Computed values

We ran MACE-MPA-0 (machine-learned potential) on BaMgCuAs2 [I-4m2] and found that its lowest optical phonon frequency at Γ (imaginary shown as negative) is 61.31 cm-1.